HSE06 gives Zr3In2Ga (space group #123) (uniaxial strain ε = -0.75% along [100]) a DOS within ~0.2 eV of E_F of 0.538 states/eV per atom, a strain energy per atom of 0.617 meV per atom and a longitudinal stress in uniaxial tension (+) or compression (−) of -1.345 GPa.
rMS-RPBEl predicts that CV2 (space group P-3m1) has a DOS within ~0.2 eV of E_F of 0.432 states/eV per atom and a mean carrier speed at the Fermi energy of 2.319 10⁵ m/s.
HISS+SOC predicts that Sc2AuAl (space group #123) has a DOS within ~0.2 eV of E_F of 0.420 states/eV per atom and a mean carrier speed at the Fermi energy of 5.637 10⁵ m/s.
r²SCAN+rVV10 gives TiNbRu2Co2 (space group #44) (+0.75% biaxial strain parallel to (010)) a DOS within ~0.2 eV of E_F of 1.180 states/eV per atom.
OFR2 predicts that Mg3Y3PtCu2 (space group P-62m) (at 8 GPa) has a DOS within ~0.2 eV of E_F of 0.949 states/eV per atom.
LDA predicts that UCoGa5 (space group #123) (+0.5% biaxial strain parallel to (001)) has a DOS within ~0.2 eV of E_F of 0.615 states/eV per atom, a strain energy per atom of 0.561 meV per atom and a mean in-plane stress σ_∥ (positive = tensile) of 1.181 GPa.
PBEsol gives Pt3Se (space group #63) (at a pressure of 8 GPa) a DOS within ~0.2 eV of E_F of 0.712 states/eV per atom.
WC predicts that HfV2C2 (space group #71) (keeping the TiV2C2 lattice) has a DOS within ~0.2 eV of E_F of 0.366 states/eV per atom.
PBEsol predicts that Sr3C (space group #67) has a DOS within ~0.2 eV of E_F of 1.104 states/eV per atom.
r2SCAN predicts that Hf3TiPt6 (space group #38) (-1% biaxial strain parallel to (001)) has a DOS within ~0.2 eV of E_F of 0.482 states/eV per atom, a strain energy per atom of 3.935 meV per atom and a mean in-plane stress σ_∥ (positive = tensile) of -3.648 GPa.
r2SCAN gives V3PbC (space group #63) (at a pressure of 8 GPa) a DOS within ~0.2 eV of E_F of 0.598 states/eV per atom.
WC predicts that Sr2CoAuIn4 (space group #38) has a DOS within ~0.2 eV of E_F of 0.634 states/eV per atom.
r2SCAN predicts that Ta2Nb7 (space group #12) (at a pressure of 8 GPa) has a DOS within ~0.2 eV of E_F of 1.313 states/eV per atom.
PBEsol predicts that Sc4PtNi2Ga (space group #166) has a DOS within ~0.2 eV of E_F of 0.652 states/eV per atom, an arithmetic mean of the Voigt and Reuss shear moduli of 45.30 GPa, an aggregate Young's modulus Y (VRH) of 120.5 GPa, an elastic tensor component C11 of 185.8 GPa, an elastic tensor component C12 of 89.21 GPa and an elastic tensor component C13 of 80.12 GPa.
PBEsol predicts that Zn3N2 (space group #69) (uniaxial strain ε = -3.6% along [001]) (remark: doubtful: it relaxed to a cell whose proportions differ from the given one's by over 8%) has a DOS within ~0.2 eV of E_F of 0.068 states/eV per atom, a strain energy per atom of 13.95 meV per atom and a longitudinal stress in uniaxial tension (+) or compression (−) of -11.02 GPa.
PBEsol gives Ir6NiRu (space group #65) (under biaxial strain of +2.4% in the (001) plane, other dimensions fixed) (remark: doubtful: the average over energy may be far from the value at the Fermi level itself, and can even change the other way) a DOS within ~0.2 eV of E_F of 1.175 states/eV per atom.
r2SCAN predicts that ScZr4TiSi4 (space group P4/m) has a DOS within ~0.2 eV of E_F of 0.900 states/eV per atom, an arithmetic mean of the Voigt and Reuss shear moduli of 90.80 GPa, an aggregate Young's modulus Y (VRH) of 221.9 GPa, an elastic tensor component C11 of 247.9 GPa, an elastic tensor component C12 of 76.02 GPa and an elastic tensor component C13 of 85.30 GPa.
PBEsol gives GdMnRuGe2 (space group I-4m2) (+1% biaxial strain in the (001) plane) a DOS within ~0.2 eV of E_F of 0.363 states/eV per atom, a near-E_F spin polarization of -30.78 %, a maximum atom-resolved spin moment of 6.823 μB, a strain energy per atom of 2.060 meV per atom and a mean in-plane stress σ_∥ (positive = tensile) of 2.075 GPa.
PBEsol gives Zr4N3 (space group #65) (-1.2% biaxial strain parallel to (001)) a DOS within ~0.2 eV of E_F of 0.375 states/eV per atom, a strain energy per atom of 5.305 meV per atom and a mean in-plane stress σ_∥ (positive = tensile) of -5.134 GPa.
r2SCAN gives ZrVW (space group Imma) a DOS within ~0.2 eV of E_F of 1.197 states/eV per atom.
vdW-DF2 gives Ti3Mo4 (space group #139) (at a pressure of 10 GPa) a DOS within ~0.2 eV of E_F of 1.140 states/eV per atom.
mBEEF predicts that Sr2AuGa (space group #38) has a DOS within ~0.2 eV of E_F of 0.753 states/eV per atom and a mean carrier speed at the Fermi energy of 4.151 10⁵ m/s.
r2SCAN gives LaCoPtSi2 (space group P4/nmm) a DOS within ~0.2 eV of E_F of 0.499 states/eV per atom, a near-E_F spin polarization of 0.27 %, an arithmetic mean of the Voigt and Reuss shear moduli of 63.07 GPa, an aggregate Young's modulus Y (VRH) of 164.2 GPa, an elastic tensor component C11 of 236.7 GPa and an elastic tensor component C12 of 72.98 GPa.
r2SCAN gives Sb2O2Se (space group Immm) (at 1 GPa) a DOS within ~0.2 eV of E_F of 0.051 states/eV per atom.
HSE06 gives Cu3In (space group #225) a DOS within ~0.2 eV of E_F of 0.223 states/eV per atom and a mean carrier speed at the Fermi energy of 14.97 10⁵ m/s.
LDA gives Hf2WS2Se4 (space group #8) a DOS within ~0.2 eV of E_F of 0.504 states/eV per atom.
r2SCAN predicts that Cd5Se3Te2 (space group #12) (at a pressure of 1.5 GPa) has a DOS within ~0.2 eV of E_F of 0.165 states/eV per atom.
OFR2 gives CaAg2Si2 (space group #139) (-1.2% biaxial strain parallel to (100)) a DOS within ~0.2 eV of E_F of 0.278 states/eV per atom.
PBEsol predicts that Ba2CaTaO6 (space group #12) (+0.5% biaxial strain parallel to (001)) has a DOS within ~0.2 eV of E_F of 0.973 states/eV per atom, a strain energy per atom of 0.319 meV per atom and a mean in-plane stress σ_∥ (positive = tensile) of 0.803 GPa.
revTPSS predicts that WRu2Pt (space group #38) has a DOS within ~0.2 eV of E_F of 0.753 states/eV per atom.
r²SCAN+rVV10 gives C15 CaPd2 (space group #227) a DOS within ~0.2 eV of E_F of 0.512 states/eV per atom.
r2SCAN gives Hf3VCo4 (space group #123) a DOS within ~0.2 eV of E_F of 0.444 states/eV per atom, a near-E_F spin polarization of 66.44 % and a maximum atom-resolved spin moment of 1.443 μB.